First-principles data

the study of a defect in HSE06 (with r2SCAN's lattice and size correction) gives a Zr atom occupying a Nb lattice site (Zr_Nb) in Li₂TaNbO₆ [R3, No. 146] a HSE06 donor ionization energy of 4.05 eV, a defect acceptor ionization energy EA − EV calculated with HSE06 of 1.10 eV and a deepest defect level from the nearest band edge (HSE06) of 1.10 eV.
the study of a defect in HSE06 (in r2SCAN+rVV10's lattice) gives a Si atom occupying a Bi lattice site (Si_Bi) in BiInS₃ [P2₁/m, No. 11] a HSE06 donor ionization energy of 0.20 eV, a defect acceptor ionization energy EA − EV calculated with HSE06 of 1.80 eV and a deepest defect level from the nearest band edge (HSE06) of 0.20 eV.
the study of a defect in HSE06 (with r2SCAN's lattice and size correction) predicts that a Bi atom occupying a Si lattice site (Bi_Si) in BeZnSi₂As₄ [I4̄, No. 82] has a HSE06 donor ionization energy of 0.88 eV, a defect acceptor ionization energy EA − EV calculated with HSE06 of 1.36 eV and a deepest defect level from the nearest band edge (HSE06) of 0.88 eV.
the study of a defect in HSE06 (with r2SCAN+rVV10's lattice and size correction) gives a Rh atom occupying a Ge lattice site (Rh_Ge) in orthorhombic germanium(II) sulfide [Pnma, No. 62] a HSE06 donor ionization energy of 1.23 eV, a defect acceptor ionization energy EA − EV calculated with HSE06 of 0.94 eV and a deepest defect level from the nearest band edge (HSE06) of 0.75 eV.
a hydrogen-like model (on r2SCAN's band mass) gives S on P's site in BeZnSi2P4 [I-4] (remark: a hydrogen-like estimate) a HSE06 donor ionization energy of 0.05 eV and a deepest defect level from the nearest band edge (HSE06) of 0.05 eV.
the study of a defect in HSE06 (with r2SCAN's lattice and size correction) predicts that the C interstitial (Cᵢ) in beta-dialuminium titanium pentaoxide [Cmcm, No. 63] has a HSE06 donor ionization energy of 1.43 eV and a deepest defect level from the nearest band edge (HSE06) of 1.90 eV.
the study of a defect in HSE06 (with r2SCAN+rVV10's lattice and size correction) gives a Mn atom occupying a Mg lattice site (Mn_Mg) in Mg₂Al₂Se₃S₂ [P3̄m1, No. 164] a HSE06 donor ionization energy of 2.23 eV and a deepest defect level from the nearest band edge (HSE06) of 0.21 eV.
the study of a defect in HSE06 (with r2SCAN's lattice and size correction) gives a P atom occupying a C lattice site (P_C) in 6H-carborundum [P6₃mc, No. 186] a HSE06 donor ionization energy of 0.12 eV and a deepest defect level from the nearest band edge (HSE06) of 0.12 eV.
a hydrogen-like model (on r2SCAN+rVV10's band mass) predicts that Br on Se's site in Cd3Te2Se [Cc] (remark: a hydrogen-like estimate) has a HSE06 donor ionization energy of 0.01 eV and a deepest defect level from the nearest band edge (HSE06) of 0.01 eV.
the study of a defect in HSE06 (with r2SCAN+rVV10's lattice and size correction) predicts that interstitial Tc in ReTe2 [P-1] has a HSE06 donor ionization energy of 0.46 eV, a defect acceptor ionization energy EA − EV calculated with HSE06 of 0.77 eV and a deepest defect level from the nearest band edge (HSE06) of 0.40 eV.
the study of a defect in HSE06 (with r2SCAN's lattice and size correction) gives the F interstitial (Fᵢ) in Zn₃BeS₄ [R3m, No. 160] a HSE06 donor ionization energy of 2.73 eV, a defect acceptor ionization energy EA − EV calculated with HSE06 of 1.08 eV and a deepest defect level from the nearest band edge (HSE06) of 1.08 eV.
a hydrogen-like model (on r2SCAN's band mass) gives the H interstitial (Hᵢ) in Ag₂CuAsO₄ [P1, No. 1] (remark: a hydrogen-like estimate) a HSE06 donor ionization energy of 0.11 eV and a deepest defect level from the nearest band edge (HSE06) of 0.11 eV.
the study of a defect in HSE06 (with r2SCAN's lattice and size correction) predicts that an Os atom occupying a Sr lattice site (Os_Sr) in Sr₅Ga₆O₁₄ [P2₁/c, No. 14] has a HSE06 donor ionization energy of 1.91 eV, a defect acceptor ionization energy EA − EV calculated with HSE06 of 4.06 eV and a deepest defect level from the nearest band edge (HSE06) of 1.91 eV.
the study of a defect in HSE06 (with r2SCAN's lattice and size correction) predicts that a Se atom occupying a Ge lattice site (Se_Ge) in Ca₂Ge₇O₁₆ [P4̄b2, No. 117] has a HSE06 donor ionization energy of 3.05 eV and a deepest defect level from the nearest band edge (HSE06) of 2.06 eV.
the study of a defect in HSE06 (with r2SCAN's lattice and size correction) predicts that interstitial Zn in Be2Sn2AsP3 [C2] has a HSE06 donor ionization energy of 0.32 eV and a deepest defect level from the nearest band edge (HSE06) of 0.64 eV.
the study of a defect in HSE06 (with r2SCAN's lattice and size correction) gives Hf on Cd's site in CdGa4P4S [R3m] a HSE06 donor ionization energy of 0.15 eV.
the study of a defect in HSE06 (with r2SCAN+rVV10's lattice and size correction) predicts that a Mg atom occupying a Bi lattice site (Mg_Bi) in Bi₄Te₃S₃ [R3m, No. 160] has a HSE06 donor ionization energy of 0.68 eV, a defect acceptor ionization energy EA − EV calculated with HSE06 of 0.07 eV and a deepest defect level from the nearest band edge (HSE06) of 0.07 eV.
the study of a defect in HSE06 (with r2SCAN+rVV10's lattice and size correction) predicts that the W interstitial (Wᵢ) in molybdenite (moly disulfide) [P6₃/mmc, No. 194] has a HSE06 donor ionization energy of 0.33 eV, a defect acceptor ionization energy EA − EV calculated with HSE06 of 1.13 eV and a deepest defect level from the nearest band edge (HSE06) of 0.66 eV.
the study of a defect in HSE06 (in r2SCAN's lattice) predicts that an As atom occupying a Ti lattice site (As_Ti) in Ti₇Sn₃O₂₀ [Cmmm, No. 65] has a HSE06 donor ionization energy of 0.55 eV, a defect acceptor ionization energy EA − EV calculated with HSE06 of 2.77 eV and a deepest defect level from the nearest band edge (HSE06) of 0.55 eV.
the study of a defect in HSE06 (with r2SCAN's lattice and size correction) predicts that a Lu atom occupying a Ti lattice site (Lu_Ti) in LN-type zinc metatitanate has a HSE06 donor ionization energy of 4.16 eV, a defect acceptor ionization energy EA − EV calculated with HSE06 of 0.52 eV and a deepest defect level from the nearest band edge (HSE06) of 0.52 eV.
the study of a defect in HSE06 (with r2SCAN's lattice and size correction) gives Sn on Ga's site in La4Ga2O9 [P21/c] a HSE06 donor ionization energy of 1.92 eV, a defect acceptor ionization energy EA − EV calculated with HSE06 of 3.47 eV and a deepest defect level from the nearest band edge (HSE06) of 1.92 eV.
a hydrogen-like model (on r2SCAN+rVV10's band mass) predicts that a missing Sb atom (v_Sb) in hexagonal antiperovskite Ba₃SbN (remark: a hydrogen-like estimate) has a HSE06 donor ionization energy of 0.01 eV.
a hydrogen-like model (on r2SCAN's band mass) predicts that a Ti atom occupying an In lattice site (Ti_In) in InGaN₂ [Pmc2₁, No. 26] (remark: a hydrogen-like estimate) has a HSE06 donor ionization energy of 0.01 eV and a deepest defect level from the nearest band edge (HSE06) of 0.01 eV.
the study of a defect in HSE06 (with r2SCAN's lattice and size correction) predicts that the H interstitial (Hᵢ) in Rb₂LiVO₄ [Cmc2₁, No. 36] has a HSE06 donor ionization energy of 2.29 eV, a defect acceptor ionization energy EA − EV calculated with HSE06 of 4.90 eV, a deepest defect level from the nearest band edge (HSE06) of 2.29 eV and a HSE06 ΔE_form(H_i, q = +1) at the top of the valence band with the chemical potential taken from H₂ gas of -1.75 eV.
the study of a defect in HSE06 (in r2SCAN's lattice) gives a Mn atom occupying a P lattice site (Mn_P) in TetCP [P2₁, No. 4] a HSE06 donor ionization energy of 5.68 eV, a defect acceptor ionization energy EA − EV calculated with HSE06 of 2.64 eV and a deepest defect level from the nearest band edge (HSE06) of 2.64 eV.
the study of a defect in HSE06 (with r2SCAN's lattice and size correction) predicts that the Cu interstitial (Cuᵢ) in TiSn₄O₁₀ [P1̄, No. 2] has a HSE06 donor ionization energy of 0.40 eV and a deepest defect level from the nearest band edge (HSE06) of 1.06 eV.
the study of a defect in HSE06 (with r2SCAN's lattice and size correction) predicts that a Ge atom occupying a Mg lattice site (Ge_Mg) in Mg₅CdS₆ [C2/m, No. 12] has a HSE06 donor ionization energy of 2.10 eV and a deepest defect level from the nearest band edge (HSE06) of 0.98 eV.
the study of a defect in HSE06 (with r2SCAN+rVV10's lattice and size correction) predicts that Y on Zn's site in ZnAlSbTe [R3m] has a HSE06 donor ionization energy of 0.31 eV, a defect acceptor ionization energy EA − EV calculated with HSE06 of 1.74 eV and a deepest defect level from the nearest band edge (HSE06) of 0.31 eV.
the study of a defect in HSE06 (with r2SCAN+rVV10's lattice and size correction) gives Ta on Bi's site in BaBi2O4 [C2/m] a HSE06 donor ionization energy of 1.15 eV and a deepest defect level from the nearest band edge (HSE06) of 1.15 eV.
a hydrogen-like model (on r2SCAN's band mass) predicts that a Lu atom occupying a Mg lattice site (Lu_Mg) in MgZnO₂ [P3m1, No. 156] (remark: a hydrogen-like estimate) has a HSE06 donor ionization energy of 0.08 eV and a deepest defect level from the nearest band edge (HSE06) of 0.08 eV.
the study of a defect in HSE06 (with r2SCAN's lattice and size correction) predicts that a Sc atom occupying a Sr lattice site (Sc_Sr) in Sr₅W₃O₁₄ [Aea2, No. 41] has a HSE06 donor ionization energy of 0.66 eV and a deepest defect level from the nearest band edge (HSE06) of 0.69 eV.